TaF* → Ta* + F* on Al-terminated Al3Ta(110) with 8.6 F/nm² preadsorbed (1.4 nm² cell) was studied in rev-vdW-DF2 (remark: the barrier may be too high, as the path starts above the reactants' lowest state; the saddle has no imaginary mode on a rigid slab; the surface itself rearranges; the layer rearranges into a higher form than its reference, and a lower one may exist), where its r(Ta···F) of the scissile bond in the transition structure equals 3.23 Å and its ΔZPE‡ (forward) equals -0.01 eV.